Simulation summary

amorphous SiO2 surface bearing 4.1 OH groups per nm², MoO2Cl2 adsorbed on a full inhibitor layer of 1,3-dimethylimidazol-2-ylidene (bound by IMe + H* → C5H9N2*; 0.7 per nm²), 1.45 nm² cell / transition-state theory on HSE06-D3(BJ)//r²SCAN+rVV10 (remark: not checked against measurements; one patch of a glass that a learned potential made; the slab has a lower form; with estimated vibrations) / Arrhenius activation energy E_a,des for desorption of the intact molecule, T = 400 °C 1.55 eV / lg(k_des/s⁻¹), molecular desorption, T = 250 °C 2.6 / lg(k_des/s⁻¹), molecular desorption, T = 400 °C 5.9 / lg(k_des/s⁻¹), molecular desorption, T = 550 °C 8.0